Simulation summary

1. Pt3Ti2Hf3 (P63/mcm, hexagonal): r2SCAN mean Bader charge (Hf) 1.51 e, mean Bader charge (Ti) 1.31 e, mean Bader charge (Pt) -2.38 e
2. SrRh2Ga3 (P6/mmm): r2SCAN mean Bader charge (Sr) 1.33 e, mean Bader charge (Rh) -0.85 e, mean Bader charge (Ga) 0.12 e
3. C16H10N4 (P-1, triclinic): r²SCAN+rVV10 gap slope with pressure -86.5 meV/GPa, theoretical gap slope with log volume 1.01 eV, theoretical least direct gap slope with log volume 1.01 eV, hydrostatic bulk modulus 11.6 GPa
4. BaAgS2O8 (P-1, triclinic): r2SCAN shear modulus 23.5 GPa, Young's modulus 61.1 GPa, Poisson ratio 0.30, density 4.44 g/cm³, hydrostatic bulk modulus 48.0 GPa, universal anisotropy index 1.3